DFT results

Task: estimate the DFT (LDA) result for a (100) surface slab of MnPdSi2Y (thickness ≈ 8 Å, Re substituted for the outermost Mn).
Answer: density of states within about 0.2 eV of the Fermi energy 0.730 states/eV per atom, spin polarization near the Fermi level -26.75 % and largest local magnetic moment (spin contribution) 0.635 μB

Q: What does DFT-r2SCAN give for a germanium dopant on a phosphorus site (site 1 of 2) in MgO10P2Sb2 (space group P1) (substitution level 1/6)?
A: The total spin moment per cell is 1 μB and the largest local magnetic moment (spin contribution) is 0.176 μB.

Q: What does r²SCAN+rVV10 give for Pd4Cu3InSn (space group Cm) (remark: doubtful: it includes the strain energy of another functional's geometry)?
A: The formation energy from the elements is -0.35 eV/atom.

Q: What does optB88-vdW give for AsPt5Tl (space group P4/mmm)?
A: The density of states within about 0.4 eV of the Fermi energy is 0.257 states/eV per atom.

Q: What does DFT-HSE06 give for a neutral zirconium vacancy (6-fold site) in Ge2Pd4Si2Zr3 (space group C2/m) (pure-element reservoirs, 33-atom supercell) (remark: doubtful: it includes the strain energy of another functional's geometry)?
A: The defect formation energy is 3.13 eV.

Q: What does DFT-PBEsol give for a phosphorus dopant on a nitrogen site (next to 4 Sc and 2 Y) in AlN8Sc5Y2 (space group C2/m) (substitution level 1/16)?
A: The substitution energy is 3.29 eV.

Task: estimate the rev-vdW-DF2 result for GaInTe3 (space group Cmc21).
Answer: energy at which optical absorption first reaches 10 per micrometre 1.359 eV, R at 589 nm 45.04 %, refractive index at 589 nm 4.259, k (589 nm) 1.827 and refractive index at 193 nm 1.044

Task: estimate the BEEF-vdW result for a neutral palladium vacancy (site 1 of 3) in Cu6LaPd6 (space group C2/m) (26-atom supercell).
Answer: density of states within about 0.4 eV of the Fermi energy 0.337 states/eV per atom

Q: What does r²SCAN+SOC give for the (100) surface of Mg2PtPd3 (space group Cmmm) (4.0 Å film) (remark: doubtful: it includes the strain energy of another functional's geometry)?
A: The γ_surf is 1.60 J/m^2.

Task: estimate the DFT-HSE06 result for a neutral magnesium vacancy (9-fold site) in AsCuMg (space group Pnma) (48-atom supercell).
Answer: calculated width of the largest electronic gap close to EF 0.286 eV and calculated energy separation between the highest filled and lowest empty states 0.000 eV

Task: estimate the optPBE-vdW result for Co2Ni5Pt5 (space group C2/m).
Answer: density of states within about 0.4 eV of the Fermi energy 1.343 states/eV per atom, spin polarization near the Fermi level -38.85 % and largest local magnetic moment (spin contribution) 1.855 μB

Task: estimate the DFT-HSE06 result for a neutral germanium antisite on the tellurium site (site 2 of 7) in GeSb3ScTe7 (space group P3m1) (pure-element reservoirs, 36-atom supercell) (remark: doubtful: it includes the strain energy of another functional's geometry).
Answer: defect formation energy 1.62 eV